Within HISS, NbTiAs [P4/nmm, no. 129] (on the lattice of TiNbSb) is found to have a calculated band gap Eg of 0.0 eV.

NiLa4O8 [Cmmm, no. 65] was studied in HSEsol, where its calculated band gap Eg equals 2.0 eV.

ordered Mg0.6Zn0.4S0.2Te0.8 [R3m, no. 160] was studied in HSE06 hybrid DFT, where its calculated band gap Eg equals 1.7 eV.

Ta2TiC [Cmmm, no. 65] was studied in DFT-LDA, where its calculated band gap Eg equals 0.0 eV.